r2SCAN with semicore states predicts that an O atom (bonded to 1 In, 1 Ga and 1 Zn at 1.82 to 2.12 Å) in amorphous InGaZnO$_4$ with a low mass density of 5.53 g cm⁻³ (quenched sample no. 1, free of defects) (remark: such values missed their lab check; a learned potential made the glass) has a quadrupole coupling C_Q of ¹⁷O of 4.89 MHz.
HSE06 on r2SCAN geometries gives an O atom (bonded to 1 Ga and 2 Zn at 1.82 to 1.99 Å) (the lower in coupling of 2 such) in amorphous Ga-Zn mixed oxide with a molar Ga-to-Zn ratio of 2:1 (quenched sample no. 1, free of defects) (remark: such values missed their lab check; a learned potential made the glass) a quadrupole coupling C_Q of ¹⁷O of -4.21 MHz.
DFT-r2SCAN gives an O atom (bonded to 2 Ga and 1 Zn; 2.83 Å from the defect) at an O vacancy (charge +2; the missing O was bonded to 3 Ga; nearest metals Ga at 2.0 Å, Ga at 2.1 Å, Ga at 2.2 Å, Zn at 2.7 Å and Zn at 3.1 Å) in amorphous 1:2:1 indium-gallium-zinc oxide (remark: such values missed their lab check; a learned potential made the glass) a quadrupole coupling C_Q of ¹⁷O of 4.29 MHz and a field-gradient asymmetry η of 0.17.
DFT-r2SCAN predicts that an O atom (bonded to 1 In and 2 Zn; 3.50 Å from the defect) at an O vacancy (charge 0; the missing O was bonded to 1 In and 3 Zn; nearest metals In at 1.6 Å, Zn at 1.8 Å, Zn at 2.3 Å, Zn at 2.4 Å and Ga at 3.6 Å) in amorphous In-Ga-Zn oxide (In:Ga:Zn = 1:1:2) (remark: such values missed their lab check; a learned potential made the glass) has a quadrupole coupling C_Q of ¹⁷O of 4.30 MHz and a field-gradient asymmetry η of 0.28.
DFT-r2SCAN gives an O atom (bonded to 1 Ga and 2 Zn; 2.77 Å from the defect) at interstitial H (charge -1; as H on metal; nearest metals Zn at 1.6 Å, Zn at 1.7 Å, Ga at 2.3 Å, Zn at 2.9 Å and Zn at 3.0 Å) in amorphous 1:3:6 indium-gallium-zinc oxide (remark: such values missed their lab check; a learned potential made the glass; usually not the lowest form at this charge) a quadrupole coupling C_Q of ¹⁷O of 4.83 MHz and a field-gradient asymmetry η of 0.48.
LAK on r2SCAN geometries predicts that an O atom (bonded to 4 Ga; 3.03 Å from the defect) at interstitial H (charge +1; as a hydroxyl; nearest metals Ga at 2.3 Å, Ga at 2.6 Å, Ga at 2.6 Å, Ga at 2.7 Å and Ga at 2.9 Å) in amorphous In-Ga mixed oxide with a molar In-to-Ga ratio of 1:5 (remark: such values missed their lab check; a learned potential made the glass) has a quadrupole coupling C_Q of ¹⁷O of -1.50 MHz.
DFT-r2SCAN predicts that an O atom (bonded to 2 In and 1 Zn; 3.04 Å from the defect) at an O vacancy (charge +2; the missing O was bonded to 3 In and 2 Zn; nearest metals In at 2.5 Å, In at 2.5 Å, Zn at 2.5 Å, In at 2.6 Å and Zn at 2.7 Å) in amorphous In-Zn mixed oxide with a molar In-to-Zn ratio of 1:5 (remark: such values missed their lab check; a learned potential made the glass) has a quadrupole coupling C_Q of ¹⁷O of 5.16 MHz and a field-gradient asymmetry η of 0.81.
DFT-r2SCAN predicts that an O atom (bonded to 3 In and 1 Ga; 2.96 Å from the defect) at interstitial H (charge -1; as a hydroxyl; nearest metals Ga at 2.5 Å, In at 2.5 Å, Ga at 2.6 Å, Ga at 3.0 Å and Ga at 3.0 Å) in amorphous 2:3:1 indium-gallium-zinc oxide (remark: such values missed their lab check; a learned potential made the glass; it may ionize in a larger cell; metals trap two of the electrons, and in HSE06 such forms are almost never as stable as charge +1) has a quadrupole coupling C_Q of ¹⁷O of 3.22 MHz and a field-gradient asymmetry η of 0.60.